the reaction Hf(cyclo[CCHCHCHCH])Cp(NH)Cl* → Hf(cyclo[CCHCHCHCH])(NH)Cl* + (Cp)* on Hf/N-terminated HfN(100) was studied in rev-vdW-DF2, where its transition-state Hf–C bond length for the bond being broken equals 2.90 angstrom, its imaginary frequency of the transition state (magnitude, rigid slab) equals 69 cm^-1, its q_Bader(ads) at the TS equals -1.67 e and its ZPVE correction to the forward barrier height equals -0.11 eV.